We ran HSE06 on HfSn2 (I4/mcm) and found that its heat of formation is -0.1 eV per atom.

We ran SCAN on hexagonal manganese ditelluride (#194) (remark: not the ground state) and found that its density of electronic states g(E) within roughly 0.2 eV on either side of the Fermi level is 0.382 states/eV per atom, its spin polarization ratio near the Fermi energy is 46.18 % and its maximum local spin moment is 3.669 μB. As measured, MnTe2 (pyrite, Pa-3) has an ordered moment of 5 μB (for Mn).